PET-OMat-S (machine-learned potential) predicts that InAuPdPt (Pmm2) ((001) in-plane biaxial strain of +1%) has a ΔE vs. the undeformed cell of 2.022 meV per atom and an average in-plane stress (σ_xx + σ_yy)/2 (tensile > 0) of 1.887 GPa.